| crystal | case | functional | remark | shortest bond from adsorbate C to surface Ta [Å] | largest adsorption-induced change in C-F bond length [Å] |
|---|---|---|---|---|---|
| CF2/TaC(100), clean surface | undissociated, 0.78 molecules/nm² | r2SCAN+rVV10 | at best metastable, as a reacted form is lower in r2SCAN+rVV10 | 2.14 | 0.021 |